amorphous indium gallium zinc oxide with an atomic ratio of In:Ga:Zn = 2:3:1, H atom (neighbours Zn at 1.65 Å (which has 3 O), Zn at 1.68 Å (3 O); nearest O at 2.54 and 2.79 Å) at an O vacancy holding one H (charge +1; as H on metal; the missing O was bonded to 1 In, 1 Ga and 2 Zn; nearest metals Zn at 1.9 Å, Zn at 2.0 Å, Ga at 2.1 Å, In at 2.4 Å and In at 3.3 Å)
functional: LAK on r2SCAN geometries
remark: such values missed their lab check, which had only other elements; a learned potential made the glass; the sign means little, as η is near 1
NQCC C_Q for ²H: -0.043 MHz
EFG asymmetry parameter η: 0.92

amorphous ternary oxide containing gallium and zinc in a mole ratio of 1 to 1, H atom (of a hydroxyl; nearest O at 0.996 and 1.58 Å; its O has Zn at 2.00 Å (which has 5 O), Zn at 2.03 Å (4 O), Zn at 2.04 Å (3 O)) at interstitial H (charge -1; as a hydroxyl; nearest metals Zn at 2.2 Å, Ga at 2.5 Å, Zn at 2.5 Å, Zn at 2.7 Å and Ga at 3.0 Å)
functional: HSE06 on r2SCAN geometries
remark: such values missed their lab check, which had only other elements; a learned potential made the glass; metals trap two of the electrons
NQCC C_Q for ²H: 0.203 MHz
EFG asymmetry parameter η: 0.10

amorphous InGaZnO4 (cooled at 3 K/ps), H atom (neighbours Zn at 1.65 Å (which has 3 O), Zn at 1.89 Å (4 O); nearest O at 2.58 and 2.71 Å) at an O vacancy holding one H (charge -1; as H on metal; the missing O was bonded to 2 Ga and 2 Zn; nearest metals Ga at 1.6 Å, Zn at 1.7 Å, Zn at 2.0 Å, Ga at 2.5 Å and Zn at 3.4 Å)
functional: HSE06 on r2SCAN geometries
remark: such values missed their lab check, which had only other elements; a learned potential made the glass; it may ionize in a larger cell; metals trap two of the electrons, and in HSE06 such forms are almost never as stable as charge +1
NQCC C_Q for ²H: 0.066 MHz
EFG asymmetry parameter η: 0.12

amorphous In-Zn oxide (In:Zn = 1:2), H atom (of a hydroxyl; nearest O at 0.989 and 1.89 Å; its O has Zn at 2.11 Å (which has 5 O), Zn at 2.13 Å (4 O), In at 2.32 Å (5 O)) at interstitial H (charge +1; as a hydroxyl; nearest metals Zn at 2.4 Å, Zn at 2.5 Å, Zn at 2.6 Å, In at 2.7 Å and Zn at 3.0 Å)
functional: r2SCAN
remark: such values missed their lab check, which had only other elements; a learned potential made the glass
NQCC C_Q for ²H: 0.227 MHz
EFG asymmetry parameter η: 0.07

amorphous indium gallium zinc oxide with an atomic ratio of In:Ga:Zn = 10:1:1, H atom (neighbours Ga at 1.68 Å (which has 3 O), In at 1.93 Å (4 O); nearest O at 2.54 and 2.72 Å) at an O vacancy holding two H (charge +2; as one H on metal and a hydroxyl; the missing O was bonded to 2 In and 1 Ga; nearest metals Ga at 1.8 Å, In at 2.0 Å, In at 2.3 Å, In at 3.2 Å and In at 3.5 Å)
functional: r2SCAN
remark: such values missed their lab check, which had only other elements; a learned potential made the glass
NQCC C_Q for ²H: 0.074 MHz
EFG asymmetry parameter η: 0.23

amorphous In-Zn oxide (In:Zn = 1:5), H atom (of a hydroxyl; nearest O at 0.999 and 1.71 Å; its O has Zn at 2.01 Å (which has 4 O), Zn at 2.06 Å (4 O), In at 2.17 Å (5 O)) at an O vacancy holding two H (charge +2; as one H on metal and a hydroxyl; the missing O was bonded to 4 Zn; nearest metals Zn at 1.9 Å, Zn at 2.0 Å, Zn at 2.2 Å, Zn at 2.4 Å and Zn at 2.7 Å)
functional: LAK on r2SCAN geometries
remark: such values missed their lab check, which had only other elements; a learned potential made the glass
NQCC C_Q for ²H: 0.194 MHz
EFG asymmetry parameter η: 0.04

amorphous ternary oxide containing indium and gallium in a mole ratio of 1 to 1, H atom (neighbours Ga at 1.65 Å (which has 4 O), In at 2.12 Å (4 O); nearest O at 2.45 and 2.53 Å) at an O vacancy holding one H (charge +1; as H on metal; the missing O was bonded to 1 In and 2 Ga; nearest metals Ga at 1.9 Å, In at 2.2 Å, Ga at 2.4 Å, Ga at 2.9 Å and Ga at 3.5 Å)
functional: LAK on r2SCAN geometries
remark: such values missed their lab check, which had only other elements; a learned potential made the glass
NQCC C_Q for ²H: 0.072 MHz
EFG asymmetry parameter η: 0.04

amorphous ternary oxide containing indium and gallium in a mole ratio of 1 to 2, H atom (of a hydroxyl; nearest O at 1.002 and 1.65 Å; its O has Ga at 1.98 Å (which has 5 O), In at 2.16 Å (6 O), In at 2.51 Å (7 O)) at interstitial H (charge +1; as a hydroxyl; nearest metals Ga at 2.3 Å, Ga at 2.4 Å, In at 2.5 Å, Ga at 3.0 Å and In at 3.0 Å)
functional: LAK on r2SCAN geometries
remark: such values missed their lab check, which had only other elements; a learned potential made the glass
NQCC C_Q for ²H: 0.183 MHz
EFG asymmetry parameter η: 0.13

amorphous ternary oxide containing indium and zinc in a mole ratio of 1 to 3, H atom (of a hydroxyl; nearest O at 0.967 and 2.06 Å; its O has Zn at 1.92 Å (which has 4 O), Zn at 2.13 Å (4 O)) at interstitial H (charge -1; as a hydroxyl; nearest metals Zn at 2.5 Å, Zn at 2.6 Å, Zn at 2.7 Å, Zn at 2.7 Å and In at 2.9 Å)
functional: LAK on r2SCAN geometries
remark: such values missed their lab check, which had only other elements; a learned potential made the glass; it may ionize in a larger cell; metals trap two of the electrons, and in HSE06 such forms are almost never as stable as charge +1; includes a lasting rearrangement of the glass
NQCC C_Q for ²H: 0.288 MHz
EFG asymmetry parameter η: 0.04

amorphous indium gallium zinc oxide with an atomic ratio of In:Ga:Zn = 1:3:6, H atom (of a hydroxyl; nearest O at 0.979 and 1.97 Å; its O has Zn at 1.96 Å (which has 4 O), Zn at 2.00 Å (4 O), Zn at 2.21 Å (4 O)) at interstitial H (charge +1; as a hydroxyl; nearest metals Zn at 2.4 Å, Zn at 2.4 Å, Zn at 2.6 Å, Ga at 2.8 Å and Zn at 2.8 Å)
functional: HSE06 on r2SCAN geometries
remark: such values missed their lab check, which had only other elements; a learned potential made the glass; includes a lasting rearrangement of the glass
NQCC C_Q for ²H: 0.257 MHz
EFG asymmetry parameter η: 0.05

amorphous indium gallium zinc oxide with an atomic ratio of In:Ga:Zn = 5:1:6, H atom (of a hydroxyl; nearest O at 0.970 and 2.19 Å; its O has Zn at 2.04 Å (which has 4 O), Zn at 2.22 Å (5 O), In at 2.52 Å (6 O)) at interstitial H (charge +1; as a hydroxyl; nearest metals Zn at 2.4 Å, Ga at 2.6 Å, Zn at 2.6 Å, Zn at 2.7 Å and In at 2.8 Å)
functional: HSE06 on r2SCAN geometries
remark: such values missed their lab check, which had only other elements; a learned potential made the glass
NQCC C_Q for ²H: 0.291 MHz
EFG asymmetry parameter η: 0.02

amorphous indium gallium zinc oxide with an atomic ratio of In:Ga:Zn = 3:2:1, H atom (of a hydroxyl; nearest O at 0.982 and 1.95 Å; its O has In at 2.11 Å (which has 5 O), Ga at 2.15 Å (5 O), In at 2.33 Å (6 O)) at interstitial H (charge -1; as a hydroxyl; nearest metals Ga at 2.4 Å, Ga at 2.5 Å, In at 2.6 Å, In at 2.9 Å and Ga at 3.3 Å)
functional: HSE06 on r2SCAN geometries
remark: such values missed their lab check, which had only other elements; a learned potential made the glass; metals trap two of the electrons, and in HSE06 such forms are almost never as stable as charge +1
NQCC C_Q for ²H: 0.243 MHz
EFG asymmetry parameter η: 0.03

amorphous In-Ga oxide (In:Ga = 1:5), H atom (neighbours Ga at 1.62 Å (which has 3 O), In at 2.02 Å (4 O); nearest O at 2.61 and 2.65 Å) at interstitial H (charge -1; as H on metal; nearest metals Ga at 1.6 Å, In at 2.0 Å, In at 3.3 Å, Ga at 3.4 Å and Ga at 3.5 Å)
functional: LAK on r2SCAN geometries
remark: such values missed their lab check, which had only other elements; a learned potential made the glass; usually not the lowest form at this charge
NQCC C_Q for ²H: 0.075 MHz
EFG asymmetry parameter η: 0.29

amorphous ternary oxide containing gallium and zinc in a mole ratio of 5 to 1, H atom (neighbours Ga at 1.58 Å (which has 3 O); nearest O at 2.60 and 2.60 Å) at an O vacancy with one H 2.4 Å away (charge -1; as H on metal; the missing O was bonded to 2 Ga and 1 Zn; the metals nearest to the vacant site are Ga at 1.5 Å, Zn at 1.7 Å, Ga at 2.1 Å, Ga at 2.6 Å and Ga at 2.9 Å)
functional: LAK on r2SCAN geometries
remark: such values missed their lab check, which had only other elements; a learned potential made the glass; metals trap two of the electrons
NQCC C_Q for ²H: 0.072 MHz
EFG asymmetry parameter η: 0.08

amorphous In-Ga oxide (In:Ga = 3:1), H atom (neighbours In at 1.97 Å (which has 5 O), In at 2.00 Å (5 O); nearest O at 2.77 and 2.78 Å) at an O vacancy holding one H (charge +1; as H on metal; the missing O was bonded to 3 In; nearest metals In at 2.2 Å, In at 2.5 Å, In at 2.6 Å, In at 2.8 Å and Ga at 3.0 Å)
functional: r2SCAN
remark: such values missed their lab check, which had only other elements; a learned potential made the glass
NQCC C_Q for ²H: 0.037 MHz
EFG asymmetry parameter η: 0.38

amorphous In2O3, H atom (of a hydroxyl; nearest O at 0.980 and 1.92 Å; its O has In at 2.23 Å (which has 5 O), In at 2.31 Å (5 O), In at 2.38 Å (5 O)) at interstitial H (charge +1; as a hydroxyl; nearest metals In at 2.6 Å, In at 2.7 Å, In at 2.8 Å, In at 2.9 Å and In at 2.9 Å)
functional: r2SCAN
remark: such values missed their lab check, which had only other elements; a learned potential made the glass
NQCC C_Q for ²H: 0.246 MHz
EFG asymmetry parameter η: 0.07

amorphous In-Ga-Zn oxide (In:Ga:Zn = 3:1:1), H atom (neighbours In at 1.85 Å (which has 5 O), In at 2.10 Å (4 O); nearest O at 2.49 and 2.51 Å) at an O vacancy holding one H (charge -1; as H on metal; the missing O was bonded to 3 In and 1 Zn; nearest metals In at 2.0 Å, Zn at 2.2 Å, In at 2.3 Å, In at 2.3 Å and Ga at 3.0 Å)
functional: HSE06 on r2SCAN geometries
remark: such values missed their lab check, which had only other elements; a learned potential made the glass; it may ionize in a larger cell; metals trap two of the electrons, and in HSE06 such forms are almost never as stable as charge +1; includes a lasting rearrangement of the glass
NQCC C_Q for ²H: 0.039 MHz
EFG asymmetry parameter η: 0.55

amorphous In-Ga-Zn oxide (In:Ga:Zn = 1:4:1), H atom (neighbours Zn at 1.64 Å (which has 4 O), Zn at 1.78 Å (4 O); nearest O at 2.44 and 2.48 Å) at an O vacancy holding one H (charge -1; as H on metal; the missing O was bonded to 3 Ga and 1 Zn; nearest metals Ga at 1.5 Å, Ga at 1.8 Å, Zn at 2.2 Å, Ga at 2.4 Å and Zn at 3.4 Å)
functional: r2SCAN
remark: such values missed their lab check, which had only other elements; a learned potential made the glass; it may ionize in a larger cell; metals trap two of the electrons, and in HSE06 such forms are almost never as stable as charge +1
NQCC C_Q for ²H: 0.047 MHz
EFG asymmetry parameter η: 0.69